According to r2SCAN+rVV10, Nb3InBi in P4/nmm has an energy of formation of -0.06 eV/atom.